Calculated properties

| Crystal | Space group | System | Functional | Remark | Result |
|---|---|---|---|---|---|
| C14 Laves phase Mg2Cu3Si(0001) surface | - | 3 Cu termination above Mg and, on the other side, Mg termination above Si | r²SCAN | - | averaged surface energy E_surf 1.51 J m⁻²; azimuthally averaged mean surface stress (tensile > 0) 1.2 N/m |
| Sr2PtSbO6(20-1) surface | C2/m | a half-occupied layer of O termination above a half-occupied layer of Sb, a half-occupied layer of O and Sr | r²SCAN | - | energy of occupied surface states above the valence band maximum 0.33 eV; isotropic part of the surface stress tensor (positive for tension) 0.0 N/m |
| Ag6VF12(0001) surface | R-3 | 3 F termination above 3 F and 3 Ag | r²SCAN | - | sphere-integrated magnetic moment of the topmost vanadium atoms 0.29 μB |
| IGZO | P2/m | substitutional N on the O site neighboring a Ga vacancy (N_O–V_Ga), long-range-ordered alloy | HSE06 | the host may rearrange around N_O–v_Ga(+2); the host may rearrange around N_O–v_Ga(+1) | trap level Et − Ev (2+/+) 2.01 eV; trap depth Ec − Et (2+/+) 0.97 eV |